Simulation summary

Within r²SCAN ΔSCF on r²SCAN+rVV10 geometries, a surface Cu atom (bonded to H and 7 Cu; level with the adsorbate-free surface's top heavy atom; one of 2 alike) beside the adsorbed product of the step H2O → OH* + H* (H2O dissociates at a bond to H) on pristine Cu(110) (adsorbate coverage of 0.93 per nm²) (remark: the product may have lower forms) is found to have a BE(Cu 2p3/2) relative to the Fermi edge with single-line experimental calibration of 932.58 eV, a copper 2p3/2 core-electron binding energy shift (ΔCEBE) from the same level in the substrate of -0.23 eV, a Cu 2p3/2 core-level shift excluding final-state screening, relative to the same line of the substrate of -0.33 eV and a Cu 2p3/2 final-state shift vs. the substrate line of 0.10 eV.